Computed values

When Hf-site Li in m-HfO2 (in its lowest form at each charge) is calculated with HSE (remark: not checked against measurements), the (1−/3−) transition level above the valence band is 1.72 eV, the linear pressure coefficient of ε(-1/-3) − E_VBM is 14 meV/GPa and the ∂(E_CBM − ε(-1/-3))/∂P is -14 meV/GPa.
We ran r2SCAN with HSE06 band edges on Ta-site Ti in ferroelectric LiO3Ta (R3c) (remark: less sure for a partly filled d or f shell; the host's gap is unsure; this method missed its lab check) and found that its (3+/2+) triple donor level above the valence band is 1.01 eV, its (3+/2+) triple donor level below the conduction band is 4.43 eV, its (1−/2−) double acceptor level above the valence band is 4.90 eV and its (1−/2−) double acceptor level below the conduction band is 0.54 eV.
When Ta on Zr's site in monoclinic ZrO2 (P21/c) is calculated with r2SCAN with HSE06 band edges + a polaron self-interaction correction (remark: spin-orbit coupling matters here, and is left out; less sure for a partly filled d or f shell; the host's gap may be too narrow; this method missed its lab check), the (1+/0) donor level above the valence band is 4.31 eV and the (1+/0) donor level below the conduction band is 0.90 eV.
When Li-site Zr in ferroelectric LiNbO3 (R3c) is calculated with HSE (remark: less sure for a partly filled d or f shell; the host's gap is unsure), the (3+/2+) triple donor level above the valence band is 4.37 eV and the (3+/2+) triple donor level below the conduction band is 0.86 eV.